Simulation summary

Compound  Symmetry  System  Theory  Surface energy [J m-2]
(0001)-oriented beta-hafnium nitride iodide surface  -  -  r2SCAN+D4  0.10
BaMgSi  P4/nmm  (001) surface  DFT (PBE)  0.25
(011)-oriented LaAg2 surface  Imma, #74  -  r2SCAN+rVV10  1.02
(0001)-oriented CsTa3Se6 surface  P-62m, #189  another termination  DFT (PBE)  0.29
(011)-oriented YTaON2 surface  Cc, #9  -  DFT (r2SCAN)  1.69
CsCl-type RhIn  Pm-3m  (211) surface  DFT (r2SCAN)  1.41
(0001)-oriented BaY2Au3Si3 surface  P-6m2, #187  another termination  DFT (PBE)  0.91
BaZr2TeS3  I4/mmm  (001) surface  r2SCAN+rVV10  0.31